HSE06 on r²SCAN geometries gives an In atom (bonded to 5 O; 3.59 Å from the defect) at an O vacancy holding one H (charge +1; as H on metal; the missing O was bonded to 4 In; nearest metals In at 2.0 Å, In at 2.3 Å, In at 2.5 Å, In at 2.7 Å and In at 3.6 Å) in amorphous In-Ga-Zn oxide (In:Ga:Zn = 2:1:1) (remark: such values missed their lab check, which had only other elements; a learned potential made the glass) a ¹¹⁵In quadrupolar coupling constant C_Q of 182 MHz. HSE06 on r²SCAN geometries predicts that an In atom (bonded to 5 O at 2.07 to 2.28 Å) in amorphous In-Ga-Zn-O (In:Ga:Zn = 3:1:2) (pristine, quenched model 1) (remark: such values missed their lab check, which had only other elements; a learned potential made the glass) has a ¹¹⁵In quadrupolar coupling constant C_Q of 99 MHz.